PET-MAD-S 1.6 (machine-learned potential) run on SnSeS (110) surface [#74], d_slab = 8.0 Å finished: surface energy σ = 0.4 J m-2
GGA-PBE run on rutile titania (100) surface, d_slab = 13.9 Å finished: surface energy σ = 0.6 J m-2 [experiment: TiO2 (rutile, P42/mnm): mean surface energy 2.2 J/m² (anhydrous surface)]
vdW-DF-cx run on TiZrO4 [P-421m], (100) surface, 9.5 Å film (remark: doubtful: it includes the strain energy of another functional's geometry) finished: surface energy σ = 1.2 J m-2
LDA run on CaMnBi2 (100) surface [#129], d_slab = 9.1 Å (remark: not the ground state; doubtful: it includes the strain energy of another functional's geometry) finished: surface energy σ = 0.6 J m-2
SevenNet-l3i5 (machine-learned potential) run on Ti3MoN2 (100) surface [#44], d_slab = 4.1 Å finished: surface energy σ = 1.6 J m-2
SevenNet-0 (machine-learned potential) run on bismuth-I (10-11) surface, d_slab = 11.1 Å finished: surface energy σ = 0.2 J m-2 [experiment: Bi (phase not stated): mean surface energy 0.5 J/m² (513 K)]
MACE-MPA-0 (machine-learned potential) run on GaAlO3 (10-11) surface [#148], d_slab = 12.2 Å finished: surface energy σ = 1.6 J m-2
PBEsol+D3(BJ)-ATM run on B3 aluminum arsenide (110) surface, d_slab = 22.3 Å finished: surface energy σ = 1.1 J m-2
GGA-PBEsol run on InGaTe2 [R-3m], (11-20) surface, 8.5 Å film finished: surface energy σ = 0.3 J m-2
SevenNet-0 (machine-learned potential) run on CdZnNF (11-20) surface [#156], d_slab = 10.2 Å finished: surface energy σ = 0.4 J m-2
LDA run on Sr2PbO4-type cadmium orthostannate (010) surface, d_slab = 14.9 Å (remark: doubtful: it includes the strain energy of another functional's geometry) finished: surface energy σ = 1.1 J m-2
GGA-PBEsol run on palladium diselenide (PdSe2) [#205], (001)-oriented surface, d_slab = 12.4 Å finished: surface energy σ = 0.3 J m-2
GGA-PBEsol run on MnP-type palladium monogermanide (010) surface, d_slab = 7.1 Å (remark: doubtful: it includes the strain energy of another functional's geometry) finished: surface energy σ = 1.3 J m-2
GGA-PBEsol run on Ga2AlP2As (010) surface [#8], d_slab = 7.8 Å finished: surface energy σ = 0.8 J m-2
PBE+D3(BJ) run on AlCu (001) surface [#59], d_slab = 20.7 Å (remark: doubtful: it includes the strain energy of another functional's geometry) finished: surface energy σ = 1.9 J m-2
LDA run on Ag2CuSn (100) surface [#31], d_slab = 4.6 Å finished: surface energy σ = 1.0 J m-2
r²SCAN run on IrCuAl2 [Cmme], (110) surface, 6.5 Å film finished: surface energy σ = 1.8 J m-2
GGA-PBE run on HfTiN2 [Pmmn], (010) surface, 4.4 Å film finished: surface energy σ = 1.5 J m-2
PET-OMat-S (machine-learned potential) run on B2 CoFe (110) surface, d_slab = 8.0 Å finished: surface energy σ = 2.3 J m-2
EAM (force field) run on Fe4Ni (110) surface [#87], d_slab = 9.0 Å finished: surface energy σ = 1.8 J m-2
GGA-PBE run on cobalt distannide (CoSn2) [#140], (101)-oriented surface, d_slab = 8.2 Å (remark: doubtful: it includes the strain energy of another functional's geometry) finished: surface energy σ = 0.6 J m-2
MACE-MPA-0 (machine-learned potential) run on NaMgAs (001) surface [#129], d_slab = 7.2 Å finished: surface energy σ = 0.3 J m-2
r²SCAN run on WGeSi [Cmmm], (100) surface, 4.7 Å film (remark: doubtful: it includes the strain energy of another functional's geometry) finished: surface energy σ = 2.0 J m-2
GGA-PBEsol run on scandium aluminate (ScAlO3) [#12], (001)-oriented surface, d_slab = 12.8 Å (remark: doubtful: it includes the strain energy of another functional's geometry) finished: surface energy σ = 1.0 J m-2
vdW-DF-C09 run on calcium fluoride (CaF2) [#62], (010)-oriented surface, d_slab = 5.5 Å finished: surface energy σ = 1.0 J m-2 [experiment: CaF2 (Fm-3m): surface energy 0.45 J/m² (298 K)]
GGA-PBE run on HfZrN2 (110) surface [#123], d_slab = 9.0 Å (remark: doubtful: it includes the strain energy of another functional's geometry) finished: surface energy σ = 1.4 J m-2
GGA-PBEsol run on zinc germanium nitride (ZnGeN2) [#160], (11-20)-oriented surface, d_slab = 6.4 Å finished: surface energy σ = 1.3 J m-2
WC run on VNiSi (110) surface [#216], d_slab = 3.9 Å (remark: doubtful: it includes the strain energy of another functional's geometry) finished: surface energy σ = 2.3 J m-2
GGA-PBE run on La2FeAlO6 (11-20) surface [#148], d_slab = 5.5 Å (remark: not the ground state) finished: surface energy σ = 0.8 J m-2
PET-MAD-S 1.6 (machine-learned potential) run on WZ indium(III) arsenide (10-10) surface, d_slab = 3.7 Å finished: surface energy σ = 0.4 J m-2 [experiment: InAs (F-43m): surface energy 0.43 J/m² (single crystal, (110) face, indentation)]
GGA-PBE run on HfVN2 (11-20) surface [#187], d_slab = 4.5 Å finished: surface energy σ = 2.0 J m-2
GGA-PBE run on CoPtGeSi [P21], (001) surface, 16.5 Å film (remark: doubtful: it includes the strain energy of another functional's geometry) finished: surface energy σ = 1.0 J m-2